Calculated properties

[PBEsol] Cu₂Au₄Sr₃ (space group C2/m), manganese dopant on a copper site (Mn_Cu), 1 in 6: substitution energy = 1.16 eV
[HSE06] GaSc₃CN (space group P3̄m1), cadmium dopant on a gallium site (Cd_Ga), 1 in 6: substitution energy = 0.51 eV
[optPBE-vdW] L12 Ir₃Nb, tin dopant on an iridium site (Sn_Ir), 1 in 24: substitution energy = 1.57 eV
[PBEsol] Hg3STe2 (space group C2), I substituting for Te, 1 in 8: substitution energy = -0.01 eV